## magnesium bismuth nitride (Mg2BiN) (R-3m, #166)
r2SCAN+rVV10 results
formation energy: -0.7 eV/atom

## cadmium nickel oxide (CdNi2O4) (I4_1/amd, #141)
r2SCAN+U results
incompressibility: 153 GPa

## Ba2MnS3 (Pnma)
r2SCAN meta-GGA results
incompressibility: 45 GPa

## titanium silicide (Ti3Si2) (P4/mbm, #127), (221) facet
r2SCAN meta-GGA results
work function Φ: 4.2 eV